Computed values

ScZrCoIr [No. 216] / DFT-r2SCAN (remark: metallic, and in good metals electrons carry most of the heat) / K/G 2.12 / longitudinal wave velocity 5.17 km/s / transverse wave speed c_T 2.78 km/s / mean sound speed 3.11 km/s / Debye temperature 361 K / minimum lattice contribution to the thermal conductivity 0.91 W/m·K
AgPd2Se3 [No. 164] / DFT-r2SCAN / K/G 3.22 / longitudinal wave velocity 3.41 km/s / transverse wave speed c_T 1.60 km/s / mean sound speed 1.80 km/s / Debye temperature 196 K / minimum lattice contribution to the thermal conductivity 0.49 W/m·K
Sr2Ca2Ni3C5 [C2/m] / DFT-r2SCAN (remark: metallic, and in good metals electrons carry most of the heat) / K/G 2.58 / longitudinal wave velocity 5.46 km/s / transverse wave speed c_T 2.76 km/s / mean sound speed 3.09 km/s / Debye temperature 360 K / minimum lattice contribution to the thermal conductivity 0.94 W/m·K
Sr4OCl6 [No. 186] / r2SCAN+rVV10 / K/G 2.46 / longitudinal wave velocity 4.29 km/s / transverse wave speed c_T 2.20 km/s / mean sound speed 2.47 km/s / Debye temperature 251 K / minimum lattice contribution to the thermal conductivity 0.56 W/m·K
CuSc2(P2O7)2 [No. 14] / DFT-r2SCAN / K/G 1.43 / longitudinal wave velocity 5.99 km/s / transverse wave speed c_T 3.60 km/s / mean sound speed 3.98 km/s / Debye temperature 494 K / minimum lattice contribution to the thermal conductivity 1.3 W/m·K
LaHfF7 [No. 4] / DFT-r2SCAN / K/G 1.87 / longitudinal wave velocity 3.93 km/s / transverse wave speed c_T 2.19 km/s / mean sound speed 2.44 km/s / Debye temperature 281 K / minimum lattice contribution to the thermal conductivity 0.69 W/m·K
Mg2SnVO6 [No. 1] / r2SCAN+U / K/G 1.87 / longitudinal wave velocity 7.89 km/s / transverse wave speed c_T 4.41 km/s / mean sound speed 4.91 km/s / Debye temperature 667 K / minimum lattice contribution to the thermal conductivity 1.9 W/m·K
MnSn5Se6 [No. 12] / r2SCAN+rVV10 / K/G 1.91 / longitudinal wave velocity 3.83 km/s / transverse wave speed c_T 2.13 km/s / mean sound speed 2.37 km/s / Debye temperature 238 K / minimum lattice contribution to the thermal conductivity 0.51 W/m·K